amorphous In-Zn oxide (In:Zn = 2:1), O atom (bonded to 1 In and 2 Zn; 3.54 Å from the defect) at interstitial H (charge -1; as a hydroxyl; nearest metals In at 2.2 Å, In at 2.5 Å, Zn at 2.5 Å, In at 2.9 Å and Zn at 3.2 Å) by r²SCAN (remark: such values missed their lab check; a learned potential made the glass; it may ionize in a larger cell; metals trap two of the electrons, and in HSE06 such forms are almost never as stable as charge +1) -> ¹⁷O quadrupolar coupling constant C_Q 2.45 MHz, EFG tensor asymmetry 0.34
indium gallium oxide (amorphous, 2 In per 1 Ga), O atom (bonded to 2 In and 1 Ga; 3.75 Å from the defect) at interstitial H (charge +1; as a hydroxyl; nearest metals Ga at 2.2 Å, Ga at 2.5 Å, In at 2.7 Å, In at 2.8 Å and Ga at 2.8 Å) by LAK on r2SCAN geometries (remark: such values missed their lab check; a learned potential made the glass) -> ¹⁷O quadrupolar coupling constant C_Q 4.82 MHz
gallium zinc oxide (amorphous, 2 Ga per 1 Zn), O atom (bonded to 2 Ga and 1 Zn; 3.49 Å from the defect) at interstitial H (charge -1; as a hydroxyl; nearest metals Ga at 2.5 Å, Zn at 2.5 Å, Zn at 2.5 Å, Ga at 3.0 Å and Ga at 3.0 Å) by LAK on r2SCAN geometries (remark: such values missed their lab check; a learned potential made the glass; metals trap two of the electrons; includes a lasting rearrangement of the glass) -> ¹⁷O quadrupolar coupling constant C_Q 3.13 MHz
amorphous In-Ga oxide (In:Ga = 1:1), O atom (bonded to 4 In; 3.91 Å from the defect) at interstitial H (charge -1; as H on metal; nearest metals In at 1.7 Å, Ga at 2.7 Å, In at 2.8 Å, Ga at 2.8 Å and Ga at 3.4 Å) by HSE06 on r2SCAN geometries (remark: such values missed their lab check; a learned potential made the glass; usually not the lowest form at this charge) -> ¹⁷O quadrupolar coupling constant C_Q -2.80 MHz
indium zinc oxide (amorphous, 1 In per 2 Zn), O atom (bonded to 1 In and 3 Zn at 1.98 to 2.05 Å), pristine, quenched model 6 by r²SCAN (remark: such values missed their lab check; a learned potential made the glass) -> ¹⁷O quadrupolar coupling constant C_Q -2.08 MHz, EFG tensor asymmetry 0.87
a-InGaZnO (In:Ga:Zn = 2:3:1), O atom (bonded to 2 In and 1 Ga; to 2 In, 1 Ga and 1 Zn without the defect; 2.96 Å from the defect) at an O vacancy (charge 0; the missing O was bonded to 3 In and 1 Ga; nearest metals In at 1.7 Å, In at 2.3 Å, Ga at 2.5 Å, Ga at 2.8 Å and In at 2.8 Å) by r²SCAN (remark: such values missed their lab check; a learned potential made the glass; the sign means little, as η is near 1) -> ¹⁷O quadrupolar coupling constant C_Q 3.55 MHz, EFG tensor asymmetry 0.92
a-InGaZnO (In:Ga:Zn = 1:2:1), O atom (bonded to 2 Ga and 1 Zn at 1.82 to 1.96 Å), pristine, quenched model 8 by r²SCAN (remark: such values missed their lab check; a learned potential made the glass) -> ¹⁷O quadrupolar coupling constant C_Q 5.75 MHz, EFG tensor asymmetry 0.43
a-InGaZnO (In:Ga:Zn = 3:2:1), O atom (bonded to 4 In; 3.54 Å from the defect) at interstitial H (charge +1; as a hydroxyl; nearest metals Ga at 2.5 Å, In at 2.7 Å, Zn at 2.8 Å, Ga at 3.1 Å and In at 3.1 Å) by HSE06 on r2SCAN geometries (remark: such values missed their lab check; a learned potential made the glass; includes a lasting rearrangement of the glass) -> ¹⁷O quadrupolar coupling constant C_Q -3.50 MHz